| Crystal | Space group | Case | Theory | Remark | Isotropic ⁹¹Zr HFCC [MHz] |
|---|---|---|---|---|---|
| monoclinic ZrO2 | P21/c | vanadium (V, which isn't a vacancy) on Zr's site, charge -1, spin 1, about C1 symmetry, nucleus: Zr with 7 O at 2.08 to 2.27 Å, 3.42 Å from the atom with the most spin | DD-PBE0 on HSE06 geometries | hardly checked against measurements for such a metal; the isotropic part is numerically unsure by about 3 MHz; the isotropic part lacks core polarization | -2.34 |